- Si(100)-(2×1) with two H per dimer, one on each dimer atom, reaction Si-H* + SiH2I2 → Si-I* + SiH3I, 1.18 nm² cell: optB88-vdW//r2SCAN+rVV10 (remark: r2SCAN+rVV10 missed its lab check on barriers) reaction barrier from the adsorbed state 1.34 eV, ETS relative to the separated reactants 0.84 eV
- (101)-oriented α-cristobalite SiO2 with 4.9 single surface silanol groups per square nanometer, etch step (*O)3Si(CF3) + H2O(g) → (*O)3Si(OH) + CHF3(g) (H2O replacing CF3), 1.63 nm² cell: RPBE//r2SCAN+rVV10 (remark: r2SCAN+rVV10 missed its lab check on barriers; a higher saddle may lie on the way) activation energy Ea with respect to the adsorbed reactant state 1.81 eV, TS energy relative to isolated reactants 1.55 eV, reverse barrier height measured from the adsorbed product state 3.03 eV
- pristine TiN(100), reaction C4H9S* + H2O → BuSH + OH* at a full inhibitor layer of butanethiol (bound by BuSH → C4H9S* + ½ H2; 5.6 per nm²), 1.78 nm² cell: r2SCAN+rVV10 (remark: this method missed its lab check on layers' densities and losses; includes a rearrangement of the surface) reaction barrier from the adsorbed state 0.11 eV
- Ti(0001) with 0.8 Cl/nm² on the terrace, etch step *TiCl + *Cl → TiCl2(g) (the Ti is an adatom, and takes Cl from the terrace), 1.19 nm² cell: rev-vdW-DF2//r2SCAN+rVV10 (remark: not checked against measurements; its electronic state is in doubt; r2SCAN+rVV10's magnetism here may be an artefact; the saddle may be that of another motion) activation barrier 0.14 eV, Ea,rev (from the adsorbed products) 0.00 eV
- Si0.5Ge0.5(100), with OH on each dimer's Si and H on its Ge, on alternate sides of the row, etch step (*Ge)(*GeH)(*Si)Si(OH) + H2O(g) → (*Ge)(*Si)Si(OH)2 + *GeH2 (H2O breaking the Si-Ge dimer bond), at the Si that starts bonded to O at 1.66, Si at 2.36, Ge at 2.40 and Ge at 2.46 Å, whose 2.46 Å bond breaks, 1.22 nm² cell: r2SCAN+rVV10 (remark: this method missed its lab check on barriers; one random arrangement of the alloy) activation energy Ea with respect to the adsorbed reactant state 1.36 eV, TS energy relative to isolated reactants 0.68 eV, Ea (reverse) 1.73 eV
- amorphous HfO2 with 6.7 OH per nm², reaction O-H* + HfCp(OMe)3 → O-Hf(OMe)3* + CpH (HfCp(OMe)3 = (cyclopentadienyl)trimethoxohafnium), 1.19 nm² cell: rev-vdW-DF2//r2SCAN+rVV10 (remark: r2SCAN+rVV10 missed its lab check on barriers; one patch of a glass that a learned potential made) reaction barrier from the adsorbed state 1.01 eV, ETS relative to the separated reactants -1.28 eV
- organosilica glass (SiCOH) with Si:CH3 = 3:2 (model composition Si27C18O45H54), reaction Si-O + HF → Si-F + H-O of one molecule with one Si-O bond, at the bond with the lowest transition state found: PBE0-D3(BJ) on r2SCAN+rVV10 geometries (remark: barely checked against measurements; the glass is a bond-switching model; probably about 0.2 eV too low, to judge by coupled cluster on molecules) reaction barrier measured from the molecule's most stable state beside the bond 1.07 eV
- B/P co-doped amorphous silica (3 B and 2 P per 14 Si, Si28B6P4O75 supercell), reaction B-O + HCl → B-Cl + H-O of one molecule with one B-O bond, at the bond with the lowest transition state found: r2SCAN+rVV10 (remark: barely checked against measurements; the glass is a bond-switching model; probably about 0.2 eV too low, to judge by coupled cluster on molecules; the attacked bond doesn't fully break) reaction barrier measured from the molecule's most stable state beside the bond 0.95 eV
- Ge(100)-(2×1), with one SH and one H on each dimer, and every SH on the same side of the row, reaction S-H* + MoO2Cl2 → S-MoO2Cl* + HCl (first ligand exchange), 1.28 nm² cell: rev-vdW-DF2//r2SCAN+rVV10 (remark: r2SCAN+rVV10 missed its lab check on barriers) energy barrier measured from the adsorbed state 0.64 eV, ETS relative to separated reactants 0.12 eV, activation energy of the reverse reaction starting from the adsorbed products 0.20 eV, overall activation energy, largest rise from any state to a later one, with desorption included 0.64 eV
- β-Si3N4(0001) with mixed NH2 (6.0 per nm²) and NH (6.0 per nm²) termination, reaction N-H* + MgCp2 → N-Mg(C5H5)* + CpH (first ligand exchange), 1.50 nm² cell: RPBE//r2SCAN+rVV10 (remark: r2SCAN+rVV10 missed its lab check on barriers; a higher saddle may lie on the way) energy barrier measured from the adsorbed state 1.28 eV, ETS relative to separated reactants 1.93 eV, activation energy of the reverse reaction starting from the adsorbed products 0.48 eV
- amorphous Si2N2O with 1.7 NH2, 3.4 OH and 3.4 NH per nm², reaction NH2* + BuSH → SBu* + NH3 (BuSH = butanethiol), 1.18 nm² cell: HSE06-D3(BJ)//r2SCAN+rVV10 (remark: r2SCAN+rVV10 missed its lab check on barriers; its edge-sharing tetrahedra may be unusually reactive; one patch of a glass that a learned potential made; the slab has a lower form) reaction barrier from the adsorbed state 1.12 eV, ETS relative to the separated reactants 0.31 eV
- Mo(110) (clean surface), reaction Mo(C6H6)2 → C12H11Mo* + H* (by C-H scission) at a full inhibitor layer of acetic acid (bound by AcOH → C2H3O* + O* + ½ H2; 3.9 per nm²), less one molecule per cell,, 1.54 nm² cell: optB88-vdW//r2SCAN+rVV10 (remark: not checked against measurements; a spectator ligand has slipped on or left its metal; an unconfirmed saddle; the inhibitors move aside, over an unknown barrier) reaction barrier from the adsorbed state 0.27 eV
- amorphous WO3 surface bearing 4.1 OH groups per square nanometer, a model of the native oxide on W metal, reaction O-H* + Ru(dmbd)(CO)3 → O-Ru(CO)3(dmbd·H)* (Ru(dmbd)(CO)3 = tricarbonyl(2,3-dimethylbutadiene)ruthenium), 1.46 nm² cell: r2SCAN+rVV10 (remark: this method missed its lab check on barriers; a lower path may exist; one patch of a glass that a learned potential made) reaction barrier from the adsorbed state 0.75 eV, ETS relative to the separated reactants -0.09 eV
- unmodified (-111) face of monoclinic-phase ZrO2, etch step SF6(g) → F (on 1 Zr) + F (on 2 Zr) + SF4 (on 1 Zr), where the SF4 is held only through its F, with no bond from its S to the surface (SF6 breaking its S-F bond), 1.33 nm² cell: HSE06-D3(BJ)//r2SCAN+rVV10 (remark: not checked against measurements; its electronic state is in doubt; the path was followed in a higher electronic state) energy barrier from the adsorbed state 2.58 eV, transition state energy with respect to the separated reactants 2.19 eV, Eb,rev 2.03 eV, maximum energy climb along the reaction path, from any state to a later one 2.58 eV
- α-AlF3(01-12) at its sixfold site, ligand transfer F* + SiCl3(CH3) → Cl* + SiFCl2(CH3), which hands Cl to a top Al atom (originally bonded to 6 F), 1.92 nm² cell: RPBE//r2SCAN+rVV10 (remark: r2SCAN+rVV10 missed its lab check on barriers; a higher saddle may lie on the way; the barrier may be largely the molecule's release from another site; the saddle may be that of another motion) energy barrier from the adsorbed state 0.70 eV, transition state energy with respect to the separated reactants 0.94 eV, Ea,rev (from the adsorbed products) 1.10 eV, overall energy barrier, desorption included (largest energy rise from any state to any later state) 0.94 eV
- OH-terminated amorphous Al2O3 (7.2 OH nm⁻²), reaction C2H2N3* + H2 → triazole + H* at a full inhibitor layer of 1,2,4-triazole (bound by triazole + OH* → C2H2N3* + H2O; 2.7 per nm²), 1.11 nm² cell: rev-vdW-DF2//r2SCAN+rVV10 (remark: r2SCAN+rVV10 missed its lab check on layers' densities and losses; one patch of a glass that a learned potential made; the slab has a lower form) reaction barrier from the adsorbed state 2.59 eV, ETS relative to the separated reactants 2.54 eV, reaction energy from the separated reactants to the adsorbed products 1.80 eV, ΔE, separated reactants → separated products 2.54 eV, product desorption energy 0.75 eV